Calculated properties

At the RPBE//r2SCAN+rVV10 level, the reaction O-Ga(NMe2)2* + H → O-Ga(NMe2)(NMeCH2)* + H2 (hydrogen abstraction by a radical; following O-H* + Ga(NMe2)3 → O-Ga(NMe2)2* + HNMe2; the grafted Ga is bonded to one O and one OH of the surface) on α-cristobalite SiO2(101) with 4.9 single silanols per nm² (1.63 nm² cell) (remark: not checked against measurements; includes a rearrangement after desorption) shows a ΔE‡_overall, largest rise from any state to a subsequent one, desorption step included of 0.05 eV.

At the r2SCAN+rVV10 level, wurtzite-type GaN with calcium substituted on 8.33% and zirconium on 8.33% of the cation sites ((0001) film at -2% biaxial strain, one quasi-random Ga40Ca4Zr4N48 cell, uniform polarization reversal through the layered hexagonal structure) shows a transition-state cell volume normalised by the number of cation sites of 24.11 Å^3, an axial ratio c/a at the transition state of 1.698 and a theoretical band-gap energy (at the transition state) of 1.9 eV.

According to r2SCAN on HSE06 geometries, a Pd dopant on a Si site in zinc blende SiGe (an ordered alloy, charge -1, spin 1/2, about C1 symmetry, nucleus: Si with 4 Ge at 2.39 to 2.41 Å, 3.91 Å from the atom with the most spin) (remark: not the lowest state that a search found; the ground state is unsure; sensitive to the k-mesh; rough, as it's sensitive to the k-mesh; the isotropic part lacks core polarization) has a ²⁹Si Fermi contact term of -28.9 MHz and an A_dip(²⁹Si) (A∥ = A_iso + 2A_dip) of -3.16 MHz.

According to r2SCAN, an O–vacancy defect pair (O(i)–V(Al)) in intermetallic Al2Lu (Fd-3m) (remark: not checked against measurements) has a ΔEf relative to the most stable O site (Al-rich limit set by E_f = 0 for a native defect) of 1.91 eV, a ΔEf relative to the most stable O site (Lu-rich limit set by E_f = 0 for a native defect) of 0.75 eV and a formation energy relative to the most stable O site, at the midpoint of the chemical potential range of 1.33 eV.

At the ωB97M-V/SMD//B3LYP-D4 level, the second intermediate in the aqueous cleavage of the Si-H bond of SiH2(CH3)-H (a cluster model of hydrogen-rich SiC or SiCO) by OH⁻ (3 further explicit waters, etchant at 1 mol/L, associative path; at this point: with the bond broken and a new group on the center) shows an IAO-derived charge of the silicon center of 1.22 e, an IAO charge on the leaving H of -0.53 e and a Si-O WBO (newly formed bond) of 0.79.

At the PBEsol + Landauer transport level, the Mn-doped Σ9 (114)[1-10] symmetric tilt grain boundary in fcc Ir (substituting for Ir, 3.19 solute atoms per nm²) (remark: the same calculation in r2SCAN missed its lab check on pure metals' clean boundaries; a lower structure may exist; what a magnetic solute adds depends strongly on the functional; may not be converged) shows an AR_↑ of 1.24 fΩ m² and a spin-down RA product of 1.26 fΩ m².

According to r2SCAN with half a core hole, an O atom (neighbours Ga at 1.93 Å (which has 5 O), In at 2.11 Å (6 O), In at 2.18 Å (5 O); 1.87 Å from the defect) at an O vacancy (charge +2; the missing O was bonded to 3 In and 1 Ga; nearest metals Ga at 2.1 Å, In at 2.2 Å, In at 2.6 Å, In at 2.6 Å and Ga at 3.3 Å) in amorphous In-Ga oxide (In:Ga = 2:1) (1 eV broadening, energy scale calibrated to ZnO's measured peak) (remark: such values missed their lab check; a learned potential made the glass) has an O K-edge onset energy (σ = 0.25 Mb) of 531.43 eV, a center of mass of the O K-edge XAS spectrum between 528 and 548 eV of 538.45 eV, an energy position of peak 1 of 4 in the O K-edge X-ray absorption near-edge structure of 534.5 eV, an energy position of oxygen K-edge XANES peak 2 of 4 of 539.2 eV, an O K-edge XANES peak position (peak 3 of 4) of 541.5 eV and an energy of the 4th of 4 peaks in the oxygen K-edge X-ray absorption spectrum of 545.5 eV.

At the harmonic transition-state theory on RPBE//rev-vdW-DF2 level, the reaction TiCpCl3* → TiCl3* + (Cp)* on Si-terminated C54-TiSi2(111) precovered with 7.3 CH3 per nm² (1.36 nm² cell) (remark: the surface itself rearranges; the layer rearranges into a lower form than its reference; counts from the reactant's rearranged layer; the top may be too high, as its layer is in a higher form than the reactant's; may include a further rebuilding of the surface; only an estimate, as no saddle converged; may be too fast, as any rise to the separated fragments isn't counted; the reactant is unbound in this method, so this means little) shows a log10 of the rate constant of the forward reaction in s⁻¹ at 200 °C of -25.1, a log10 of the rate constant of the forward reaction in s⁻¹ at 300 °C of -18.1 and a log10 of the rate constant of the forward reaction in s⁻¹ at 400 °C of -13.2.